Computed values

GaTeCl (Pnnm), gap: own, wavelength: 589, thickness: 500
functional: r2SCAN+rVV10 with independent particles and r2SCAN+rVV10's gap
ε∞ (IPA): 6.31

CaMgGe (P4/nmm)
functional: r2SCAN with independent particles and G0W0's gap
ε∞ (IPA): 14.08
polarization anisotropy of the absorption onset: 0.75 eV

Sr₄N₂Te (C2/m)
functional: r2SCAN with independent particles and r2SCAN's gap
ε∞ (IPA): 6.11
polarization anisotropy of the absorption onset: 1.04 eV

Zn2SbBF4 (Pna21)
functional: r2SCAN+rVV10 with independent particles and HSE06's gap
ε∞ (IPA): 4.21
Abbe number: 11.1
polarization anisotropy of the absorption onset: 0.19 eV
α at λ = 589 nm: 0.00 per μm

MgCl₂ (P3̄1m), gap: HSE06, wavelength: 589, thickness: 500
functional: r2SCAN with independent particles and HSE06's gap
ε∞ (IPA): 3.04

Ba₃Zn₂As₂O₂ (C2/m)
functional: r2SCAN with independent particles and r2SCAN's gap
ε∞ (IPA): 8.20
polarization anisotropy of the absorption onset: 0.81 eV

CaCN₂ (R3̄m)
functional: r2SCAN+rVV10 with independent particles and HSE06's gap
ε∞ (IPA): 3.37
Abbe number: 33.4
polarization anisotropy of the absorption onset: 0.01 eV
α at λ = 589 nm: 0.00 per μm

BaNb2WSe6 (R32)
functional: r2SCAN+rVV10 with independent particles and r2SCAN+rVV10's gap
ε∞ (IPA): 11.03
polarization anisotropy of the absorption onset: 0.60 eV